At the r2SCAN level, I(S) (site 3 of 3) in ordered PdSe0.75S1.25 (R3) (20% I) shows a lattice constant a of 8.602 Å, a c of 11.14 Å, an average distance from the dopant site to its nearest neighbor of 2.659 Å and a relative change in volume per atom of 7.529 %. According to r2SCAN, InGaAl4P4As2 (C2) has a lattice constant a of 5.616 Å, a b-axis lattice constant of 16.78 Å and a c of 5.617 Å.